DFT results

Mg4Pt2Ag [R-3m], neutral H interstitial, 28-atom cell by r2SCAN+SOC → density of states within about 0.4 eV of the Fermi energy 0.311 states/eV per atom
Ni2ZrGe2 [P4/nmm] by rev-vdW-DF2 → density of states within about 0.4 eV of the Fermi energy 0.539 states/eV per atom
IrO2 [Pa-3], Zn substituting for Ir, 1 in 16 by r2SCAN+SOC → density of states within about 0.4 eV of the Fermi energy 0.557 states/eV per atom
Ca2PtGe2 [C2/m] by PBEsol → density of states within about 0.4 eV of the Fermi energy 0.426 states/eV per atom
NbSn₅ [Pmma], Ta dopant on a Nb site, 1/4 substitution by r2SCAN → density of states within about 0.4 eV of the Fermi energy 0.428 states/eV per atom
HfZr4Se7Te3 [P3m1], Br substituting for Se (site 7 of 7), 1 in 21 by r2SCAN → density of states within about 0.4 eV of the Fermi energy 0.268 states/eV per atom
Al4NPAs2 [Pmm2] by HSE06 → density of states within about 0.4 eV of the Fermi energy 0.012 states/eV per atom
NbMoSn₂S₈ [Pmm2], Ti dopant on a Sn site (site 2 of 2), 1/4 substitution by HISS+SOC → density of states within about 0.4 eV of the Fermi energy 0.249 states/eV per atom
h-GaTe, Pd dopant on a Ga site, 1/16 substitution by rVV10 → density of states within about 0.4 eV of the Fermi energy 0.171 states/eV per atom
FePd₃ [P6₃/mmc], neutral B at an interstitial site, 24-atom host supercell by HISS (remark: doubtful: the cells may be in different spin or electronic states, so their differences needn't come from the stated change) → density of states within about 0.4 eV of the Fermi energy 0.287 states/eV per atom, spin polarisation in the vicinity of the Fermi level -23.07 %, total spin magnetic moment of the cell 23.05 μB, max. atomic spin moment ms 3.642 μB
Mg₈Pd₁₉AuP₈ [I4/mmm] by r2SCAN+D3(BJ)-ATM+SOC → density of states within about 0.4 eV of the Fermi energy 0.217 states/eV per atom
AuAg3 [I4/mmm], Hg substituting for Au, 1 in 8 by AM05 → density of states within about 0.4 eV of the Fermi energy 0.271 states/eV per atom
Y₂RhAl₈ [P4/mmm] by r2SCAN+D3(BJ)-ATM → density of states within about 0.4 eV of the Fermi energy 0.285 states/eV per atom
HfNiGe₂ [P2₁/m] by HSE06 → density of states within about 0.4 eV of the Fermi energy 0.245 states/eV per atom
Ta₂MoAlN₂ [P2₁/m], neutral missing Mo atom, 24-atom host supercell by HISS → density of states within about 0.4 eV of the Fermi energy 0.184 states/eV per atom
AgInSbS₄ [Imma] by r2SCAN → density of states within about 0.4 eV of the Fermi energy 0.307 states/eV per atom